First-principles data

| Formula | Case | Theory | Remark | Result |
|---|---|---|---|---|
| Mn substituting for Al at the Σ3 (111)[1-10] symmetric tilt grain boundary in CsCl-type RuAl | with 3.24 solute atoms per square nanometre | r2SCAN | the solute's site lies off the boundary plane | shortest Mn-Ru distance 2.53 Å; shortest Mn-Al distance 3.05 Å; Bader charge of the Mn solute 0.72 e; expansion normal to the boundary, relative to the clean one -0.01 Å; magnetic moment of the Mn solute 3.23 μB |
| Mn at the (10-11)[1-210] symmetric tilt grain boundary in hcp Ru | substituting for Ru, 1.52 solute atoms per nm² | r2SCAN | - | shortest Mn-Ru distance 2.51 Å; Bader charge of the Mn solute 0.66 e; expansion normal to the boundary, relative to the clean one -0.01 Å |